DFT results

formula  space group  method  calculated energy gap [eV]
CaGeO3 perovskite  Pnma  DD-r2SCANH with spin-orbit coupling  5.01